Calculated properties

At the PBE level, yuanjiangite (AuSn) (under biaxial strain of +3% in the (10-10) plane, other dimensions fixed) shows a mean density of states in a window of roughly ±0.2 eV centred on E<sub>F</sub> of 0.346 states/eV per atom and a ⟨v<sub>F</sub>⟩ of 11.01 10⁵ m/s.